Computed values

PBEsol + spin-orbit coupling run on ScZrSnC (P63mc) finished: resistivity rise at 300 K = 0.41 % per K, resistivity at 77 K = 1.7 μΩ cm, resistivity of 8nm wire along best of three axes at 300 K = 22 μΩ cm, current weighted mean free path at 300 K = 15 nm, Drude lifetime at 300 K = 25 fs, electronic thermal conductivity by Wiedemann Franz at 300 K = 48 W/(m K)
DFT (r2SCAN) run on InRhCa (Pnma, no. 62) finished: resistivity rise at 300 K = 0.35 % per K, resistivity at 77 K = 3.6 μΩ cm, resistivity of 8nm wire along best of three axes at 300 K = 26 μΩ cm, current weighted mean free path at 300 K = 9.1 nm, Drude lifetime at 300 K = 14 fs, electronic thermal conductivity by Wiedemann Franz at 300 K = 40 W/(m K)
DFT (r2SCAN) run on CaLaPt2 (Amm2) finished: resistivity rise at 300 K = 0.34 % per K, resistivity at 77 K = 4.0 μΩ cm, resistivity of 8nm wire along best of three axes at 300 K = 30 μΩ cm, current weighted mean free path at 300 K = 10 nm, Drude lifetime at 300 K = 16 fs, electronic thermal conductivity by Wiedemann Franz at 300 K = 38 W/(m K)
PBEsol + spin-orbit coupling run on NiBi2 (C2/m) finished: resistivity rise at 300 K = 0.34 % per K, resistivity at 77 K = 10 μΩ cm, resistivity of 8nm wire along best of three axes at 300 K = 45 μΩ cm, current weighted mean free path at 300 K = 4.4 nm, Drude lifetime at 300 K = 8.4 fs, electronic thermal conductivity by Wiedemann Franz at 300 K = 16 W/(m K)
DFT (r2SCAN) run on L12 Pt3Ti (Pm-3m, no. 221) finished: resistivity rise at 300 K = 0.36 % per K, resistivity at 77 K = 2.4 μΩ cm, resistivity of 8nm wire along best of three axes at 300 K = 50 μΩ cm, current weighted mean free path at 300 K = 46 nm, Drude lifetime at 300 K = 52 fs, electronic thermal conductivity by Wiedemann Franz at 300 K = 51 W/(m K)
DFT (r2SCAN) run on MoP2 (molybdenum diphosphide) (Cmc21, no. 36) finished: resistivity rise at 300 K = 0.43 % per K, resistivity at 77 K = 2.7 μΩ cm, resistivity of 8nm wire along best of three axes at 300 K = 67 μΩ cm, current weighted mean free path at 300 K = 17 nm, Drude lifetime at 300 K = 28 fs, electronic thermal conductivity by Wiedemann Franz at 300 K = 18 W/(m K)
DFT (r2SCAN) run on SrAuIn3 (I4mm) finished: resistivity rise at 300 K = 0.34 % per K, resistivity at 77 K = 3.3 μΩ cm, resistivity of 8nm wire along best of three axes at 300 K = 30 μΩ cm, current weighted mean free path at 300 K = 9.9 nm, Drude lifetime at 300 K = 9.8 fs, electronic thermal conductivity by Wiedemann Franz at 300 K = 48 W/(m K)
DFT (r2SCAN) run on Rh4Zr3 (R-3, no. 148) finished: resistivity rise at 300 K = 0.35 % per K, resistivity at 77 K = 28 μΩ cm, resistivity of 8nm wire along best of three axes at 300 K = 140 μΩ cm, current weighted mean free path at 300 K = 2.0 nm, Drude lifetime at 300 K = 5.5 fs, electronic thermal conductivity by Wiedemann Franz at 300 K = 5.4 W/(m K)